Calculated properties

crystal  system  theory  remark  result
a-HfO2 slab with 6.7 surface OH per nm²  tetrakis(dimethylamido)hafnium adsorbed on a full inhibitor layer of isopropanol (bound by iPrOH + OH* → C3H7O* + H2O; 5.0 per nm²), cell footprint 1.19 nm²  transition-state theory on ωB97M-V//r2SCAN+rVV10  not checked against measurements; one patch of a glass that a learned potential made; with estimated vibrations  lg(k_des/s⁻¹), molecular desorption, T = 150 °C 10.3; lg(k_des/s⁻¹), molecular desorption, T = 250 °C 12.0; lg(k_des/s⁻¹), molecular desorption, T = 350 °C 13.1
pristine TiN(100)  reaction Ru(cymene)(chd) → Ru(chd)* + cymene* (Ru(cymene)(chd) = (1,3-cyclohexadiene)(p-cymene)ruthenium) at a full inhibitor layer of butanethiol (bound by BuSH → C4H9S* + ½ H2; 5.6 per nm²), less one molecule per cell,, lateral cell area 1.78 nm², under 10 Pa of gas  transition-state theory on r2SCAN+rVV10  not checked against measurements; a surface atom is drawn up, over an unknown barrier; from a constrained structure, not a true saddle; its electronic state is in doubt; the final products' energy is unknown; the reference layer relaxed to a lower form; with estimated vibrations  log10 of the net rate per site in s⁻¹ at 150 °C, ignoring competing reactions -73.8; log10 of the net rate per site in s⁻¹ at 250 °C, ignoring competing reactions -60.1; log10 of the net rate per site in s⁻¹ at 350 °C, ignoring competing reactions -50.9